Calculated properties

Task: estimate the PBEsol on HSE06 geometries result for the C_O-Ta_Hf complex in o-hafnium dioxide [Pca2₁] (charge 0, spin 1/2, on the O site with 3 Hf at a mean 2.10 Å, about C1 symmetry, nucleus: Ta with 1 C at 1.96 Å and 6 O at 2.04 to 2.25 Å, part of the defect, 1.96 Å from the atom with the most spin) (remark: transition-metal guests' couplings missed their lab check; this charge is never the stable one; the electron may be partly the host's own; the orbital term is left out, and may be large; the isotropic part lacks core polarization).
Answer: anisotropic hf constant b(¹⁸¹Ta) (defined by A∥ = a + 2b) -13.6 MHz